HSE03 gives the B1 zinc oxide(110) surface (4.5 Å film) an IP of 5.45 eV. When ZnO (P63mc) is measured, the ionisation energy is 7.82 eV (photoemission threshold).
MS0 gives the tetragonal yttrium dicarbide(001) surface [I4/mmm] (6.1 Å film) (remark: doubtful: it includes the strain energy of another functional's geometry) a specific surface energy of 1.03 J m-2.
PBEsol predicts that an indium-on-manganese substitution in Heusler Co2MnGa (1 in 8) has a density of electronic states g(E) within roughly 0.4 eV on either side of the Fermi level of 0.713 states/eV per atom, a spin polarization P close to the Fermi level of 50.39 %, a total magnetization of the cell of 28.64 Bohr magnetons and a max. atomic spin moment ms of 2.758 Bohr magnetons.
PBEsol gives a neutral Sn vacancy (next to 6 Sn and 6 Ti) in TiNbCSn [P-6m2] (32-atom cell, from the pure elements) (remark: doubtful) a defect formation energy of 2.04 eV.
MACE-MPA-0+D3(BJ) (machine-learned potential) predicts that perovskite YGaO3 [Pnma] has a bulk modulus B0 of 188 GPa.
PBEsol predicts that the SrYAuSe3(010) surface [P2_1/m] (6.1 Å film) has an IP of 4.40 eV.
r2SCAN+rVV10 gives a 2D form of Ge6SnSe8 [R-3] (1 layer) an EA of 4.73 eV.
r2SCAN+D3(BJ)-ATM predicts that Cd substituting for Al in BaBi2Al2O7 [R32] (25% Cd) has a calculated max. energy gap near EF of 2.091 eV and a calculated energy gap between occupied and unoccupied states of 0.758 eV.
LDA predicts that a bismuth-on-tin substitution in SnGaF5 [C2/c] (1 in 4) has a calculated max. energy gap near EF of 2.051 eV and a calculated energy gap between occupied and unoccupied states of 0.175 eV.
PBEsol predicts that a hafnium-on-titanium substitution (site 1 of 2) in SrTi4O8 [R-3m] (1 in 8) has a substitution energy of -0.29 eV.
HSE06 gives a lithium-on-vanadium substitution (site 1 of 3) in pentavanadium octasulfide [C2/m] (1 in 10) a calculated max. energy gap near EF of 0.755 eV, a calculated energy gap between occupied and unoccupied states of 0.755 eV, a total magnetization of the cell of 14 Bohr magnetons and a max. atomic spin moment ms of 1.974 Bohr magnetons.
PBEsol gives a (001)-oriented film of Au5Zn2Ga2 (about 10 Å thick (on the ordered crystal's own axes), with Ag for the outermost Au) an E_vac − EF of 4.26 eV.
HSE06 predicts that a (110)-oriented film of LaAgCu (about 8 Å thick (on the ordered crystal's own axes), with Y for the outermost La) has a calculated electronic band gap of 0.00 eV.
LDA gives a sheet of PtS2 [Pbca] (3 layers) an EA of 4.36 eV.
r2SCAN+D3(BJ)-ATM predicts that a neutral silicon self-interstitial in CaLaGaSi [Amm2] (28-atom cell) has a density of electronic states g(E) within roughly 0.4 eV on either side of the Fermi level of 0.431 states/eV per atom.
PET-MAD-S 1.6 (machine-learned potential) predicts that the SrMg2Zn2(100) surface [I4/mmm] (11.0 Å film) has a specific surface energy of 0.79 J m-2.
r²SCAN gives RaPtBr2Cl4 [C2] a formation energy from the elements of -1.40 eV atom⁻¹.
BEEF-vdW predicts that TaRh [P4/nmm] has a density of electronic states g(E) within roughly 0.4 eV on either side of the Fermi level of 0.852 states/eV per atom.
r²SCAN predicts that a (110)-oriented film of MnCo2Al (about 10 Å thick, with Zn for the outermost Al) (remark: doubtful) has an E_vac − EF of 4.75 eV.
r2SCAN+D3(BJ) predicts that NbMoWSe6 [Cm] has a density of electronic states g(E) within roughly 0.4 eV on either side of the Fermi level of 0.359 states/eV per atom and a ΔE_mix vs. Cm NbMo2Se6 and Cm NbW2Se6 of -0.845 meV per atom.
HSE06 gives a titanium-on-scandium substitution (8-fold site) in Sc3Zn2In [P4/mmm] (1 in 12) a substitution energy of 0.41 eV.
LAK gives BiSbAsP [P1] (remark: doubtful: it includes the strain energy of another functional's geometry) a formation energy from the elements of 0.13 eV atom⁻¹.
PBEsol predicts that the Ba2Ag2CoO2Se2(100) surface [I4/mmm] (6.0 Å film) has a net magnetization of 0.29 Bohr magnetons per atom.
r²SCAN predicts that a neutral vacant platinum site (next to 4 Ni and 8 Pt) in Pt4NiAu [P4/mmm] (24-atom cell) has a mean radial displacement of the defect's first coordination shell (positive outward) of -0.037 Å and a maximum change in position of a host atom of 0.061 Å.
r2SCAN+SOC gives a neutral Pd vacancy in Ba2PtPdGa6 [R-3m] (40-atom cell) a density of electronic states g(E) within roughly 0.4 eV on either side of the Fermi level of 0.309 states/eV per atom.
PBEsol predicts that a neutral O interstitial in Ba3FeSn2O9 [P-3m1] (30-atom cell) has a density of electronic states g(E) within roughly 0.4 eV on either side of the Fermi level of 0.117 states/eV per atom, a spin polarization P close to the Fermi level of -16.26 %, a total magnetization of the cell of 8 Bohr magnetons and a max. atomic spin moment ms of 3.005 Bohr magnetons.
rVV10 gives a neutral selenium antisite on the tin site (site 3 of 3) in TaSn3S2Se6 [P3m1] (48-atom cell) a density of electronic states g(E) within roughly 0.4 eV on either side of the Fermi level of 0.264 states/eV per atom.
SOGGA predicts that a 2D form of MnCoNiSe3 [P2_1/m] (2 layers) (remark: doubtful) has a net magnetization of 0.17 Bohr magnetons per atom.
WC gives a cadmium-on-zirconium substitution in polar orthorhombic zirconia (25% Cd) a total magnetization of the cell of 2 Bohr magnetons and a max. atomic spin moment ms of 0.328 Bohr magnetons.
HISS gives the La3Ni2Ge2(010) surface [Immm] (8.6 Å film) a calculated electronic band gap of 0.00 eV.
PBEsol predicts that the (110) surface of GaTaO4 [Pnc2] (8.5 Å film) has an IP of 8.34 eV.
r²SCAN predicts that Mg8NiPd5Cu2 [P2/m] has a mean interatomic distance between palladium and its 8 nearest neighbouring atoms of 2.716 Å and a mean interatomic distance between nickel and its 8 nearest neighbouring atoms of 2.688 Å.